First-principles data

1. Bi2Mn2O7 (Fd-3m): DFT (r2SCAN) heat of formation -1.65 eV/atom